Computed values

PBE run on MoCrPb₂O₈ (space group I4̄m2) (remark: doubtful) finished: average electron effective mass = 1.33 m0
HSE06@PBE run on HfSnO₄ (space group P4̄2₁m), -3% axial strain in the [110] direction finished: computed minimum direct energy gap = 4.564 eV
GW (G₀W₀@LDA) run on ZrPtSi (space group F-43m) finished: computed electronic band gap = 1.63 eV
SevenNet-l3i5 (machine-learned potential) run on Zr₂Ba₃S₇ (space group I4/mmm) finished: ΔHf = -1.87 eV atom⁻¹